Computed values

DD-PBE0 on HSE06 geometries predicts that the Nᵢ defect in wurtzite AlN (No. 186) (charge +2, spin 1/2, about C1 symmetry, nucleus: N with 4 Al at 1.82 to 1.91 Å, 3.64 Å from the atom with the most spin) has an isotropic ¹⁴N hfcc of 5.05 MHz, a ¹⁴N anisotropic hyperfine constant b (A∥ = a + 2b) of 1.53 MHz, a ¹⁴N nuclear quadrupole coupling constant of -0.45 MHz and a Voronoi atomic spin population ρ of 0.026 electrons.